DFT results

ZrCrGe2 (Pbam)
functional: r²SCAN
shortest Cr–Ge bond length: 2.50 Å
Ge–Ge nearest-neighbor distance: 2.51 Å
shortest Zr–Ge bond length: 2.78 Å

ZrIrGa (P-62m)
functional: r²SCAN
shortest Ir–Ga bond length: 2.58 Å
shortest Zr–Ir bond length: 2.80 Å